When a Zn atom (neighbours O at 1.91, 1.93, 1.96 and 2.03 Å; nearest metal Ga at 2.92 Å) in glassy InGaZnO4 (defect-free quenched configuration #3) is calculated with HSE06 ΔSCF on r²SCAN geometries (remark: not checked against measurements; a learned potential made the glass), the core-level Zn 2p binding-energy shift (relative to its element's mean in the defect-free film) is -0.42 eV.